Calculated properties

At the HSE06 hybrid DFT level, an O vacancy with added F near the interface of amorphous Al2O3 on amorphous In3GaZn2O8 (6.7 Å into the amorphous In3GaZn2O8 from interface 2) (remark: one site in one model; shallow levels aren't counted) shows a stable charge across the gap of amorphous In3GaZn2O8 of 1 e.